Simulation summary

crystal & space group & theory & bulk modulus [GPa] \\
\hline
Sr2Ir4GaSn3 & P-4m2 & DFT (r2SCAN) & 117 \\
Cu₂H₂KO₁₀S₂ & C2/m, monoclinic & DFT (r2SCAN) & 39 \\
Ti2ZnSb3 & P-4m2 & DFT (r2SCAN) & 94 \\
vanadium manganese boride VMnB₂ & Amm2, orthorhombic & DFT (r2SCAN) & 230 \\
copper aluminum ditelluride & Pm, monoclinic & r2SCAN+rVV10 & 24 \\
SmCo₂Al₈ intermetallic & Pbam, orthorhombic & DFT (r2SCAN) & 113 \\
Ag₂GeRb₂S₄ & C2/c, monoclinic & r2SCAN+rVV10 & 24 \\
Mg₂RhAu₆ intermetallic & C2/m, monoclinic & DFT (r2SCAN) & 134 \\
CaPt3B & P4mm & DFT (r2SCAN) & 171 \\
ScTiIn intermetallic & Cmcm, orthorhombic & DFT (r2SCAN) & 81 \\
CaPt₂ intermetallic & P6₃/mmc, hexagonal & DFT (r2SCAN) & 145 \\
InNiO₆Te & P4₂nm, tetragonal & r2SCAN+U & 165 \\